First-principles data

According to PBEsol+D3(BJ), LiOH (P4/nmm) (-1.6% uniaxial strain along [110]) has a calculated smallest direct gap of 4.264 eV.